First-principles data

| compound | symmetry | system | method | result |
|---|---|---|---|---|
| barium hexafluoronickelate(IV) | R-3m, rhombohedral | holes | HSE06 + SOC | maximum PF/τ at room temperature 8.5 ×10¹⁰ W/(m K² s); maximum PF/τ at 600 K 16 ×10¹⁰ W/(m K² s); maximum PF/τ at 900 K 19 ×10¹⁰ W/(m K² s) |
| cubic Laves phase Ru2Gd | - | - | DFT-r2SCAN | modulus of elasticity in shear 16.9 GPa; Young's modulus 48.9 GPa; elastic anisotropy index Aᵁ 2.1 |
| Zr2FeCo | P4/mmm | - | r2SCAN + SOC | magnetocrystalline anisotropy constant 0.069 MJ/m³; MAE 0.014 meV per magnetic atom |
| La12RhIr6 | R-3 | 193Ir Mössbauer spectrum | DFT-r2SCAN | QS(Ir) -3.77 mm/s; electric field gradient V_zz at Ir -23.4 ×10²¹ V/m²; Ir quadrupolar asymmetry parameter η_Q 0.52 |